* Si-N bond-breaking reaction in wet etching of silicon nitride by aqueous H₃PO₄ plus H₃O⁺ (cluster model Si(NH₂)₃-NH₂), associative mechanism, 3 additional explicit waters, preformed etchant complex at 1 mol/L: LC-ωPBE-D3(BJ)/SMD//B3LYP-D4 (remark: this method missed its lab check; ωB97M-V's Si-N barriers are far below those from measured etch rates) ΔG‡ at 25 °C (maximum rise in G from the reactants or any prior minimum) 63.0 kJ/mol, base-10 logarithm of the per-bond Eyring rate in s⁻¹ at 25 °C and a pre-associated etchant concentration of 1 mol L⁻¹ 1.8